crystal & space group & case & theory & remark & result \\
\hline
Co$_{4}$Cu$_{5}$NiPt$_{2}$ & Pmm2 & - & DFT (PBE) & - & density of states within about 0.4 eV of the Fermi energy 0.996 states/eV per atom; spin polarization near the Fermi level -57.30 %; maximum site-projected spin moment 1.781 μB; E$_{mix}$ (ref. Co$_{4}$Ni$_{3}$Cu$_{5}$ and Co$_{4}$Pt$_{3}$Cu$_{5}$, both Pmm2) -12.14 meV atom⁻¹ \\
ordered Ta$_{0.5}$Nb$_{0.5}$C & P$\bar{6}$ & substitutional nitrogen on the carbon site (next to 3 Nb and 2 Ta), 16.7% N & revTPSS & doubtful: the cell's symmetry or starting geometry may have kept it from a lower structure & density of states within about 0.4 eV of the Fermi energy 0.496 states/eV per atom \\
NbS$_{4}$W & P$\bar{6}$m2 & substitutional antimony on the niobium site, 1 in 4 & vdW-DF & - & density of states within about 0.4 eV of the Fermi energy 0.240 states/eV per atom \\
fluorite-type cobalt disilicide & Fm$\bar{3}$m & substitutional gallium on the silicon site, 1 in 16 & DFT (r2SCAN) & - & density of states within about 0.4 eV of the Fermi energy 0.370 states/eV per atom \\